[r2SCAN on HSE06 geometries] 3C-SiC (F-43m), Pt on Si's site, 3C polytype, charge -1, spin 3/2, about Td symmetry, nucleus: C with 3 Si at 1.85 Å and 1 Pt at 2.07 Å, 2.07 Å from the atom with the most spin, mean of 4 alike (remark: in a test radical the isotropic part was over 25% off the all-electron value): isotropic ¹³C hyperfine coupling a = 11.5 MHz, axial ¹³C hyperfine coupling b (A∥ = a + 2b) = 6.55 MHz
[HSE] diamond (carbon), (V_C–Be_C) defect complex, charge -3, spin 1/2, about Cs symmetry, nucleus: C with 3 C at 1.51 to 1.53 Å and 1 Be at 1.78 Å, 2.96 Å from the atom with the most spin, mean of 2 alike: isotropic ¹³C hyperfine coupling a = 41.8 MHz, axial ¹³C hyperfine coupling b (A∥ = a + 2b) = 7.11 MHz, net spin on the atom (in its Voronoi cell) = 0.060 electrons, net s spin on the atom (in its PAW sphere) = 0.007 electrons, net p spin on the atom (in its PAW sphere) = 0.038 electrons